Calculated properties

Crystal, Space group, System, Method, Result
SrZrPt2, "P4/mmm, no. 123", -, optB86b-vdW, density of states within about 0.2 eV of the Fermi level 0.559 states/eV per atom; mean Fermi velocity 4.612 10⁵ m/s
IrPt, I41/amd, "(001) surface, 11.6 Å film", r²SCAN, density of states within about 0.2 eV of the Fermi level 1.291 states/eV per atom